DFT results

| Compound | Symmetry | System | Theory | Result | experimental value |
|---|---|---|---|---|---|
| rhombohedral Sn₃Ge₃N₈ | #146 | +0.8% biaxial strain in the (0001) plane | PBE+D3 | calculated band gap 0.4 eV | - |
| L12 PtFe₃ | #221 | - | LAK | density of states within about 0.2 eV of the Fermi level 0.884 states/eV per atom; mean Fermi velocity 3.096 10⁵ m/s; spin polarisation near the Fermi level -76.81 %; largest spin moment on one atom 3.142 μB | ordered moment = 2.7 μB (Cu3Au type, for Fe, 4.2 K, atomically ordered) |